First-principles data

1. Sc₃Ir₄Sn (R3̄m, no. 166): r²SCAN J_s 0.080 T, electron spin polarisation at ε_F 46 %
2. ZnInAlSe₄ (I4̄, no. 82): r²SCAN+rVV10 and r²SCAN conduction-band Fröhlich electron–phonon coupling constant 0.513, e⁻ polaron binding energy 15 meV, m*_pol (electron) 0.20 m_e, hole Fröhlich coupling constant 0.970, stabilisation energy of the hole polaron 28 meV, polaron-renormalised hole mass 0.82 m_e
3. antimony pentoxide (C2/c, no. 15): r²SCAN + SOC (remark: The undoped crystal's own electrons and holes change the coefficient by 10 μV/K or more up to 10¹⁸ per cm³ at 900 K, and the second set's often at heavier doping and lower temperature too. Those values hang on the gap, and on giving electrons and holes the same relaxation time. r2SCAN usually makes a gap too narrow. HSE06 gives these bands a gap of 2.34 eV) intrinsic σ/τ at 900 K 0.0040 ×10¹⁸ per Ω m s
4. TmCuB₅O₁₀ (Ibam, no. 72): r²SCAN and HSE06 optical dielectric constant 2.97, ε_ion 3.90, index of refraction (n) 1.72, linear birefringence 0.133, sub-bandgap reflectance 0.071, α_e 15.6 Å³ per formula unit
5. BaVO2(AsO4) (P21/c): r²SCAN calculated electronic band gap 3.03 eV
6. La₃Si₂O₈F (C2/c, no. 15): r²SCAN (remark: without LO-TO splitting) ω_max(Γ) 1009 cm-1
7. Ag2MgScF7 (Imm2), electrons: HSE06 + SOC thermopower at 600 K for a doping level of 1e+18 cm⁻³ -520 μV/K, thermopower at 600 K for a doping level of 1e+19 cm⁻³ -324 μV/K, thermopower at 600 K for a doping level of 1e+20 cm⁻³ -144 μV/K
8. Rb₂LiCoH₆ (P3̄m1, no. 164), at 300 K: r²SCAN 50% thermal conductivity accumulation frequency at 100 nm grain size 72 cm-1, 90% thermal conductivity accumulation frequency at 100 nm grain size 199 cm-1
9. CdInPS (R3m, no. 160), valence-band holes: HSE06 + SOC thermopower at 600 K for a doping level of 1e+18 cm⁻³ 586 μV/K, thermopower at 600 K for a doping level of 1e+19 cm⁻³ 390 μV/K, thermopower at 600 K for a doping level of 1e+20 cm⁻³ 212 μV/K, thermopower at 600 K for a doping level of 1e+21 cm⁻³ 79 μV/K
10. α-rubidium azide (I4/mcm, no. 140): r²SCAN root-mean-square displacement of Rb along one axis at 0 K 0.055 angstrom, root-mean-square displacement of N along one axis at 0 K 0.080 angstrom
11. KZn₂(BO₃)Cl₂ (R32, no. 155): r²SCAN (remark: signs depend on the cell's orientation) electro-optic tensor element r11 -0.51 pm/V, electro-optic tensor element r41 0.14 pm/V
12. LaCuSeS (P2₁/c, no. 14): r²SCAN highest polar longitudinal optical phonon frequency 302 cm-1